Simulation summary

- Ta6MnAl6 (R-3m): r²SCAN sizes of spin moments (with spin-orbit coupling, Mn) 3.00 μB
- Cs3TlMn2I8 (P-3m1): r²SCAN+U+rVV10 sizes of spin moments (with spin-orbit coupling, Mn) 4.46 μB
- monoclinic FePd3Au (C2/c, #15): r²SCAN sizes of spin moments (with spin-orbit coupling, Fe) 3.52 μB, sizes of spin moments (with spin-orbit coupling, Pd) 0.21 μB, net spin moment (with spin-orbit coupling) 4.07 μB per formula unit
- SrAg2NpCl8 (P-1): r²SCAN+rVV10 sizes of spin moments (with spin-orbit coupling, Np) 2.72 μB, net spin moment (with spin-orbit coupling) 2.87 μB per formula unit